DFT results

PBEsol+DMFT at 600 K run on Ba2Ru2O7 (Fd-3m) finished: share of the density of states projected onto magnetic ions at the poorer edge of that gap = 0.00 %